With DFT (PBEsol), we obtain for La3AgAu3Sn4 (Cm, No. 8) an average nearest-neighbor distance around Ag (CN = 5) of 2.865 Å and an average nearest-neighbor distance around Au (CN = 5) of 2.834 Å.